Calculated properties

| compound | system | method | remark | result |
|---|---|---|---|---|
| a Ge vacancy near the interface of SiO2 on Si0.75Ge0.25(001) strained to Si | 6.1 Å into the Si0.75Ge0.25 from interface 2, at a site bonded to 1 Ge + 3 Si | HSE06 | one site in one model; a nearby site is lower; a lower state of another sort isn't counted; not converged with the cell's size; this method missed its lab check | defect transition level (0/-1) above EV of Si0.75Ge0.25 0.45 eV; (0/-1) charge transition level below the CBM of Si0.75Ge0.25 0.46 eV; (0/-1) charge transition level above the a-SiO2 VBM 4.86 eV; conduction band minimum of amorphous SiO2 minus the (0/-1) charge transition level 2.61 eV; defect transition level (-1/-2) above EV of Si0.75Ge0.25 0.75 eV; (-1/-2) charge transition level below the CBM of Si0.75Ge0.25 0.17 eV |
| Ti on Si's site near the interface of pseudomorphic Si0.75Ge0.25 on Si(001) | d = 2.0 Å into Si from interface 1, 4 bonded Si neighbours | HISS | one site in one model | defect transition level (0/-1) above EV of Si0.75Ge0.25 0.68 eV |